α-Mg2C3, nickel substitutional on magnesium, 12.5% Ni substitution | WC (remark: doubtful: the moment doesn't fit the electron count, so bands are partly filled on this k-mesh) | net spin moment of the cell 1.839 μB | largest spin moment on one atom 1.057 μB